First-principles data

- LiNb₄S₈ (R3m): r²SCAN, at 300 K with vibrations equilibrium volume at room temperature (r2SCAN + phonons) 19.86 Å³ per atom
- NaNbS₂ (P6₃/mmc): r²SCAN+rVV10 D_calc 4.25 g cm⁻³, energy relative to competing phases 5 meV atom⁻¹, cohesive energy of the solid 4.96 eV per atom